At the mBEEF level, AsCoSc$_{2}$ (space group Amm2, No. 38) shows a density of states within about 0.2 eV of the Fermi energy of 0.659 states/eV per atom and a mean Fermi speed of 2.147 10⁵ m/s.

According to vdW-DF-C09, PdTa$_{6}$V$_{2}$ (space group Immm, No. 71) (+0.5% uniaxial deformation along [010]) has a density of states within about 0.2 eV of the Fermi energy of 0.892 states/eV per atom.

At the TM level, SbSe (space group Imm2, No. 44) shows a density of states within about 0.2 eV of the Fermi energy of 0.059 states/eV per atom.

According to WC, ZrPt4Au4 (space group I4/mmm) (+2.25% shear strain between [100] and [001]) has a density of states within about 0.2 eV of the Fermi energy of 0.281 states/eV per atom.

According to r2SCAN, CuHf$_{2}$PdTi$_{2}$ (space group Cmmm, No. 65) ((001) biaxial strain, ε = -3.6%) has a density of states within about 0.2 eV of the Fermi energy of 0.624 states/eV per atom, a strain-induced change in total energy of 26.89 meV/atom and an average in-plane stress (tensile positive) of -7.170 GPa.

According to BEEF-vdW, Sc4Bi3S (space group Cmmm) has a density of states within about 0.2 eV of the Fermi energy of 0.475 states/eV per atom.

At the r2SCAN level, Au$_{2}$Hf (space group I4/mmm, No. 139) (at p = 9 GPa) shows a density of states within about 0.2 eV of the Fermi energy of 0.452 states/eV per atom and a mean Fermi speed of 3.188 10⁵ m/s.

According to LDA, BaRh$_{2}$Sn (space group R$\bar{3}$m, No. 166) has a density of states within about 0.2 eV of the Fermi energy of 0.732 states/eV per atom and a mean Fermi speed of 4.194 10⁵ m/s.

At the optB88-vdW level, Co$_{4}$CrGa$_{3}$ (space group P4/mmm, No. 123) shows a density of states within about 0.2 eV of the Fermi energy of 0.666 states/eV per atom, a spin polarization near the Fermi level of 61.05 % and a largest single-site spin moment (m$_{max}$) of 1.531 Bohr magnetons.

At the r2SCAN level, Ru (space group Fm$\bar{3}$m, No. 225) ((111) biaxial strain, ε = -1%) shows a density of states within about 0.2 eV of the Fermi energy of 1.014 states/eV per atom, a mean Fermi speed of 7.200 10⁵ m/s, a strain-induced change in total energy of 6.277 meV/atom and an average in-plane stress (tensile positive) of -7.750 GPa.

At the SCAN+rVV10 level, B2 RuTi shows a density of states within about 0.2 eV of the Fermi energy of 0.217 states/eV per atom and a mean Fermi speed of 7.012 10⁵ m/s.

According to LDA, AlTa$_{5}$ (space group C2/m, No. 12) (at p = 9 GPa) has a density of states within about 0.2 eV of the Fermi energy of 0.808 states/eV per atom.